Simulation summary

Crystal  Case  Functional  Remark  AIM charge q(N) of that atom [e]
N_O in a-InGaZnO4 (cooling rate 3 K/ps)  net defect charge 0, nitrogen forming bonds of 1.89 and 1.91 Å to gallium and 2.21 Å to indium  DFT-r2SCAN  a learned potential made the glass  -1.16
N_O in amorphous In-Ga-Zn-O (In:Ga:Zn = 5:1:6)  charge 0, with N bonded to Zn at 2.00 Å, In at 2.19 Å, Zn at 2.27 Å, Zn at 2.37 Å, In at 2.54 Å  DFT-r2SCAN  a learned potential made the glass  -1.20